First-principles data

Calculations on Ag migration by the interstitial mechanism in monoclinic HfO2 (space group P21/c) (path: the lowest for long-range travel within one plane, charge +2) with r2SCAN meta-GGA (remark: a rival form or path lies close; not checked against measurements) yield a ΔV_m (> 0 if the migration barrier rises under compression) of 5.2 Å³.